At the rev-vdW-DF2 level, the band of the wag of NH2 bonded to Si (mixed with the Si-N stretch of NH2 bonded to Hf and Si; one mode per cell) at the reacting site after the step N-H* + N-Hf(NH2)3* → (N)2Hf(NH2)2* + NH3 (earlier: HfCl4 binds at N-H and loses Cl as HCl, then NH3 replaces the grafted group's Cl with NH2, releasing HCl (three times)) on β-Si₃N₄(0001) with NH₂ and NH coverages of 6.0 and 6.0 nm⁻² (1.5 nm² cell) (remark: such values missed their lab check in r2SCAN+rVV10; the product may have lower forms) shows a harmonic normal-mode frequency of 730 cm⁻¹.
According to r²SCAN+rVV10, the band of the O-H stretch of weakly hydrogen-bonded OH bonded to Si (the higher in wavenumber of 2 such; one mode per cell) at the reacting site before the step In-O-H* + HfCl4 → In-O-HfCl3* + HCl (earlier: InMe3 binds at O-H and loses Me as CH4, then H2O replaces the grafted group's Me with OH, releasing CH4 (twice)) on α-cristobalite SiO₂(101) with a single-silanol density of 4.9 nm⁻² (1.6 nm² cell) (remark: such values missed their lab check in r2SCAN+rVV10) has a harmonic normal-mode frequency of 3768 cm⁻¹ and a harmonic vibrational frequency upon H-to-D isotopic substitution of 2745 cm⁻¹.
At the rev-vdW-DF2 level, the band of the antisymmetric B-Cl stretch of Cl bonded to B (one mode per cell) at the reacting site after the step BCl3(g) → BCl2* + Cl* (at two bonded surface atoms (bare Si and bare Si)) on otherwise hydrogen-terminated Si(110) surface (1.3 nm² cell) (remark: the product may have lower forms) shows a harmonic normal-mode frequency of 859 cm⁻¹.
According to DFT-PBEsol, the band of the O-H stretch of weakly hydrogen-bonded OH bonded to Hf (one mode per cell) at the reacting site after the step O-H* + RuCp2 → O-Ru(C5H5)* + CpH on hydroxylated monoclinic HfO2(-111), with 2.3 terminal OH and 2.3 bridging OH per nm² (1.3 nm² cell) (remark: such values missed their lab check in r2SCAN+rVV10; the product may have lower forms) has a harmonic normal-mode frequency of 3598 cm⁻¹.
According to RPBE at r²SCAN's lattice, the B-B pair (BSi–BSi) in 3C-SiC (3C polytype, charge -1, Cs symmetry, local vibrational mode: the 2nd highest of 4, mostly of atoms other than the defect's B and B, in a phonon gap) (remark: its lab check passed, but had no case like this) has a mode frequency (harmonic) of 711 cm⁻¹.
At the HSE06 at r²SCAN's lattice level, the B-Zn pair (BGa–ZnGa) in ZB GaAs (charge -1, Cs symmetry, local vibrational mode: the 2nd highest of 3) shows a vibrational wavenumber in the harmonic approximation using a cell with 64 sites and a single k point of 520 cm⁻¹.
At the rev-vdW-DF2 level, the band of the symmetric Si-Cl stretch of Cl bonded to Si (mixed with the Si-Si stretch of Si bonded to three Cl and Si; the highest in wavenumber of 3 such; one mode per cell) at the reacting site after the step O-H* + Si2Cl6 → O-Si(SiCl3)Cl2* + HCl (SiCl3 = trichlorosilyl) on a-InGaZnO₄ with 6.9 surface OH sites per nm² (1.2 nm² cell) (remark: such values missed their lab check in r2SCAN+rVV10; one small patch, and a learned potential made the glass; the product may have lower forms) shows a harmonic normal-mode frequency of 586 cm⁻¹.
According to r²SCAN+rVV10, a gain peak (mostly the rock of CH3 bonded to C) in the infrared difference spectrum (after less before, reacting groups only, field normal to the surface, 20 cm-1 line width) of the step Hf(NEtMe)4 → Hf(NEtMe)3* + NEtMe* on p(2×2) buckled-dimer reconstruction of clean Ge(100) (1.3 nm² cell) (remark: the product may have lower forms) has a harmonic normal-mode frequency of 1077 cm⁻¹.